Task: estimate the TPSS result for Cd3SnTe4 (Imma) (remark: doubtful: it includes the strain energy of another functional's geometry).
Answer: energy relative to the ordered P4/mmm structure -8.024 meV atom⁻¹